* O at the Se position paired with a vacancy of Se across the layer in a free-standing 2H-WSe2 monolayer: HSE06 (remark: not checked against measurements) neutral defect formation energy referenced to O2 gas and solid Se 1.37 eV
* Ti substituting for S in free-standing monolayer 2H-MoS2: HSE06 (remark: a lower bound, as the guest's own compounds aren't counted; not checked against measurements) defect formation energy in the neutral charge state, Mo-rich limit, hcp Ti reference 0.96 eV, defect formation energy in the neutral charge state, S-rich limit, hcp Ti reference 2.42 eV